Computed values

Within PBEsol on HSE06 geometries, H_i in baddeleyite (ZrO2) (charge 0, spin 1/2, about C1 symmetry, nucleus: Zr with 7 O at 2.05 to 2.30 Å, 5.71 Å from the atom with the most spin) (remark: hardly checked against measurements for such a metal; this charge is never the stable one; the orbital term is left out, and may be large; the isotropic part lacks core polarization) is found to have a b(⁹¹Zr) (axial hf coupling, A∥ = a + 2b) of 0.57 MHz.
Within rev-vdW-DF2, the reaction of RuO4 gas with 4 CH3CH(CH3)OH gas to form solid ruthenium, 4 CH3C(CH3)O(g) and 4 H2O(g) (remark: this method missed its lab check, putting depositions too far uphill) is found to have an electronic contribution to the reaction energy of -3.47 eV, a Gibbs reaction energy at 200 °C, all gases at 1 bar each of -6.28 eV, a Gibbs reaction energy at 300 °C, all gases at 1 bar each of -6.81 eV and a Gibbs reaction energy at 400 °C, all gases at 1 bar each of -7.34 eV.